## Li5ReN4 (#59)
DFT (r2SCAN) results
rms vibrational amplitude of Li in the a direction at 298 K: 0.113 Å
rms vibrational amplitude of Li in the b direction at 298 K: 0.106 Å
rms displacement of Li along c at 298 K: 0.106 Å
rms vibrational amplitude of Re in the a direction at 298 K: 0.062 Å
rms vibrational amplitude of Re in the b direction at 298 K: 0.060 Å
rms displacement of Re along c at 298 K: 0.062 Å

## chopinite Mg3(PO4)2 (P21/c)
DFT (r2SCAN) results
rms vibrational amplitude of Mg in the a direction at 298 K: 0.081 Å
rms vibrational amplitude of Mg in the b direction at 298 K: 0.074 Å
rms displacement of Mg along c at 298 K: 0.076 Å
rms vibrational amplitude of P in the a direction at 298 K: 0.067 Å
rms vibrational amplitude of P in the b direction at 298 K: 0.060 Å
rms displacement of P along c at 298 K: 0.063 Å